Computed values

formula, symmetry, theory, L*, a* value, b* coordinate in CIELAB colour space, chroma in the CIE L*a*b* colour space
NiPtGe2, "P21/m, #11", DFT-r2SCAN, 77, -1, 1, 1
YNiCuSn, "F-43m, #216", DFT-r2SCAN, 77, 6, 7, 9